Calculated properties

DFT (PBEsol) predicts that ZnAl4Si (I41/amd) has a density of electronic states g(E) within roughly 0.4 eV on either side of the Fermi level of 0.381 states/eV per atom.
PET-MAD-S 1.6 (machine-learned potential) predicts that CaLaPS (R3m) has a max. Γ phonon freq. (computed cell) of 266.9 cm^-1.
HISS gives rock-salt GaTe (Fm-3m) (+2.25% shear strain between [001] and [110]) a lowest ω_opt(Γ) (< 0 if imaginary) of 55.22 cm^-1.
DFT (PBEsol) predicts that La2PtZnN (P4/mmm) (remark: without LO-TO splitting) has an ω_max(Γ) of 601 cm^-1.
MACE-MPA-0+D3(BJ) (machine-learned potential) predicts that Al2BP3 (I-4m2, No. 119) (sheared by +4.5% between the [110] and [001] axes) has a total energy per atom referenced to zero strain of 6.295 meV per atom and a shear stress τ of 2.647 GPa.
HSE06 hybrid DFT gives TaAl (Cmcm) a lowest ω_opt(Γ) (< 0 if imaginary) of 58.77 cm^-1.
r2SCAN+SOC gives CsBaIrH6 (F-43m) a heat of formation of -0.58 eV/atom.
r2SCAN meta-GGA predicts that CdLaPt2Al2 (P-3m1) has a crystallographic density D_x of 9.628 g/cm^3, a mean NN distance of 2.716 Å, a unit-cell parameter a of 4.388 Å, a lattice constant c of 7.193 Å and an average nearest-neighbor distance at the 12-coordinate Cd site of 2.885 Å.